Q: What does r2SCAN give for Ti on Hf's site next to interstitial Li in monoclinic HfO2 (P21/c) (charge +1)?
A: The Bader partial charge q on one oxygen atom lying 1.6 Å from the defect center is -1.28 e, the O QTAIM charge (single atom, 1.7 Å from the defect centre, lower-valued of 2 site types there) is -1.37 e, the Bader charge of one O atom 1.7 Å from the defect center (higher value of the 2 types at that distance) is -1.28 e, the Bader partial charge q on one oxygen atom lying 2.4 Å from the defect center is -1.32 e, the O Bader charge averaged over 2 atoms of the type with the lower signed value among 2 types 2.8 Å from the defect center is -1.34 e and the Bader charge of one O atom 2.8 Å from the defect center (higher value of the 2 types at that distance) is -1.22 e.